The band of the twist of NH2 bonded to Mo and N (mixed with the rock of NH2 bonded to Mo and N; one mode per cell) at the reacting site after the step N2H4 → NHNH2* + H* (N2H4 dissociates at a bond to H) on bare Mo(110) (1.1 nm² cell) was studied in r2SCAN+rVV10 (remark: the product may have lower forms), where its relative weight of the specified vibration in the band equals 73 %.
The band of the skeletal bend at C bonded to Mo and O (mixed with the skeletal bend at Mo bonded to five C and four Cu; the 2nd highest in wavenumber of 3 such; 4 modes per cell) at the reacting site after the step Mo(CO)6 → Mo(CO)5* + CO* on pristine Cu(111) (cell area 0.9 nm²) was studied in r2SCAN+rVV10 (remark: the product may have lower forms), where its relative weight of the specified vibration in the band equals 65 %.